{"compound": "C14H24Ge2", "space_group": "C2/m", "method": "HSE06+D3", "remark": "doubtful", "effective mass of electrons [m_0]": 2.35}
{"compound": "orthorhombic Al1 As1 Hf3", "space_group": "Cmcm", "method": "mBEEF", "theoretical band gap [eV]": 0.00}
{"compound": "CsAlSe2", "space_group": "C2/c", "method": "GGA-PBEsol", "remark": "without LO-TO splitting", "highest optical phonon frequency at Γ [cm^-1]": 434}
{"compound": "tetragonal Hg2 Pb2 Se5 Sn1", "space_group": "I4mm", "method": "GGA-PBEsol", "N(E) within ~0.2 eV of EF [states/eV per atom]": 0.226}